Simulation summary

When a Pd atom occupying a Ti lattice site in tetragonal TiSrO3 (charge -1, spin 1/2, about C1 symmetry, nucleus: Sr with 12 O at 2.56 to 2.90 Å, 3.39 Å from the atom with the most spin) is calculated with r²SCAN on HSE06 geometries (remark: some of the distortion may be the host's own; the sign means little, as η is near 1), the CQ(⁸⁷Sr) is -12.8 MHz.